## Pb4S3O, sheet
PBE results
remark: doubtful: the cell and its end members may not have kept one structure
mixing energy relative to isostructural PbO and PbS sheets: 96.77 meV/atom

## Pb₂SO, 2D sheet
SCAN results
remark: doubtful: it includes the strain energy of another functional's geometry
mixing energy relative to isostructural PbO and PbS sheets: 313.6 meV/atom

## Pb₄SO₃, 2D sheet
PBE results
remark: doubtful: the cell and its end members may not have kept one structure
mixing energy relative to isostructural PbO and PbS sheets: 118.8 meV/atom